DFT results

Within GGA-PBEsol, Sc4FeCo3 (#139) is found to have a mean atomic volume of 14.4 Å3/atom.
HfNbMn2 (#123) was studied in GGA-PBEsol, where its mean atomic volume equals 14.5 Å3/atom.
Pd5Au2Zn2 (#12) was studied in GGA-PBEsol, where its mean atomic volume equals 14.8 Å3/atom.
Within SevenNet-0 (machine-learned potential), VMo6 (#166) is found to have a mean atomic volume of 15.6 Å3/atom.
HfTiZnN (Cmcm) was studied in r²SCAN, where its mean atomic volume equals 13.6 Å3/atom.
Ca4Pt2Pd (#166) was studied in SevenNet-0 (machine-learned potential), where its mean atomic volume equals 24.7 Å3/atom.
Ag7Al3 (#25) was studied in r²SCAN, where its mean atomic volume equals 16.8 Å3/atom.
Pt6Al5In3Si (#146) was studied in r²SCAN, where its mean atomic volume equals 17.2 Å3/atom.